Calculated properties

CH2CHCH adsorbed on Al-terminated θ-CuAl2(001) by rev-vdW-DF2 => net charge of the adsorbed species by Bader analysis -1.59 e, Δφ on adsorption at 1.46 nm² per adsorbate -0.20 eV, largest harmonic frequency of the adsorbed species 3068 1/cm
Ti(OtBu)4 adsorbed on hydroxylated α-Al2O3(0001), with 15.3 bridging OH per nm², coverage 0.73 per nm², intact by r2SCAN+rVV10 => net charge of the adsorbed species by Bader partitioning 0.00 e, shift in the local vacuum level above the surface upon adsorption -0.18 eV
TiI4 adsorbed on bare Ru(0001), coverage 0.99 per nm², intact by r2SCAN+rVV10 (remark: partly dissociated, with a bond stretched by over 18%; at best metastable, as a reacted form is lower in r2SCAN+rVV10) => net charge of the adsorbed species by Bader partitioning -0.15 e, work function change upon adsorption -0.88 eV
CCHCHC* on N-precovered Rh(111), 4.0 N nm⁻², 1.01 nm² cell by rev-vdW-DF2 => net charge of the adsorbed species by Bader analysis -0.45 e, adsorption-induced work function change -0.64 eV, largest harmonic frequency of the adsorbed species 3078 1/cm
MoBr₂(ads) on Mo(111) by rev-vdW-DF2 => net charge of the adsorbed species by Bader analysis -0.71 e, Δφ on adsorption at 1.2 nm² per adsorbate 0.37 eV, largest harmonic frequency of the adsorbed species 224 1/cm
Hf(NH)F₄/HfN(100) with mixed Hf/N termination by rev-vdW-DF2 (remark: the program warned about an electronic state) => net charge of the adsorbed species by Bader analysis -1.50 e, Δφ on adsorption at 1.03 nm² per adsorbate 1.18 eV, largest harmonic frequency of the adsorbed species 3438 1/cm
Ni(PF3)3 adsorbed on Ni/Si-terminated NiSi(010) (axes b < a < c) by rev-vdW-DF2 (remark: the surface itself rearranges) => net charge of the adsorbed species by Bader analysis -0.29 e, Δφ on adsorption at 1.73 nm² per adsorbate 0.07 eV, largest harmonic frequency of the adsorbed species 847 1/cm
CH3CH2CH2CH2 adsorbed on W(110) by rev-vdW-DF2 => net charge of the adsorbed species by Bader analysis -0.51 e, Δφ on adsorption at 1.14 nm² per adsorbate -0.77 eV, largest harmonic frequency of the adsorbed species 3016 1/cm
CH₃CH₂CH₂CH/Mo₃Si(110) (Si-terminated) by rev-vdW-DF2 => net charge of the adsorbed species by Bader analysis -0.91 e, Δφ on adsorption at 1.35 nm² per adsorbate -0.10 eV, largest harmonic frequency of the adsorbed species 3004 1/cm
SiC(CH₃)(NCH₃)₂(ads) on Co(0001) by rev-vdW-DF2 (remark: some starts fell apart, so it may be short-lived) => net charge of the adsorbed species by Bader analysis -0.42 e, Δφ on adsorption at 0.85 nm² per adsorbate -1.45 eV, largest harmonic frequency of the adsorbed species 3063 1/cm
imidazole adsorbed on bare monoclinic WO3(001), coverage 0.92 per nm², intact by r2SCAN+rVV10 => net charge of the adsorbed species by Bader partitioning 0.15 e, shift in the local vacuum level above the surface upon adsorption -1.61 eV
HfCl4 adsorbed on hydroxylated monoclinic HfO2(001), with 7.6 bridging OH per nm², coverage 0.95 per nm², intact by r2SCAN+rVV10 (remark: partly dissociated, with a bond stretched by over 18%) => net charge of the adsorbed species by Bader partitioning -0.10 e, shift in the local vacuum level above the surface upon adsorption 1.28 eV
MoNI adsorbed on Mo/N-terminated β-Mo2N(001) by rev-vdW-DF2 => net charge of the adsorbed species by Bader analysis -0.73 e, Δφ on adsorption at 1.08 nm² per adsorbate 0.32 eV, largest harmonic frequency of the adsorbed species 803 1/cm
SiH₄ on non-crystalline SiO₂ with 2.1 O–SiMe3 and 2.1 OH per nm², coverage 0.69 per nm², intact by r2SCAN+rVV10 (remark: distant slab atoms move, so it may depend on the cell's size; one small patch, and a learned potential made the glass; the surface is metastable, as it has a lower form) => net charge of the adsorbed species by Bader partitioning 0.02 e, shift in the local vacuum level above the surface upon adsorption -0.06 eV
AlH(N(CH₃)₃) on RhAl(110), mixed Al/Rh termination by rev-vdW-DF2 => net charge of the adsorbed species by Bader analysis 1.25 e, Δφ on adsorption at 1.01 nm² per adsorbate -2.35 eV, largest harmonic frequency of the adsorbed species 3041 1/cm
atomic F adsorbed on GaN(0001), with three Cl for every four top Ga atoms, coverage 0.95 per nm² by r2SCAN+rVV10 (remark: the slab has an unscreened polarization field; at best metastable, as a reacted form is lower in r2SCAN+rVV10) => net charge of the adsorbed species by Bader partitioning -0.74 e, shift in the local vacuum level above the surface upon adsorption 0.09 eV, adsorbate spin magnetic moment from Hirshfeld partitioning (absolute value) 0.04 Bohr magnetons